crystal  symmetry  method  result
MgHgSe2  I-42d  r2SCAN meta-GGA  mass density 5.73 g/cc; formation energy with respect to competing phases 17 meV atom⁻¹; cohesion energy 2.66 eV/atom
rhombohedral Ba3Lu2In2O9  R32  r2SCAN meta-GGA  electronic dielectric constant 4.20; frequency of the lowest Γ-point optical mode 6 1/cm; ω_max(Γ) with LO–TO splitting 694 1/cm
cubic V2SiO4  Fd-3m  r2SCAN+U  ΔEf -2.61 eV/atom
Mn2VO5  Pnma  HSE06 hybrid DFT  calculated bandgap energy 1.19 eV
orthorhombic LuPdGa2  Cmcm  r2SCAN meta-GGA  mass density 9.91 g/cc; formation energy with respect to competing phases -33 meV atom⁻¹; cohesion energy 4.34 eV/atom; D(EF) 0.34 per eV per atom
orthorhombic MgCd2S3  Cmc21  r2SCAN+rVV10  mass density 3.96 g/cc; formation energy with respect to competing phases 17 meV atom⁻¹; cohesion energy 3.36 eV/atom
triclinic Cu2ZnSiSeS3  P1  HSE06 hybrid DFT  calculated minimum vertical gap between the valence and conduction bands 2.68 eV
monoclinic GaCrO3  C2/c  Meep, on r2SCAN+U with the gap of HSE06  wire-grid polarizer extinction ratio at 248 nm 2.2 dB; WGP transmittance at 248 nm 92 %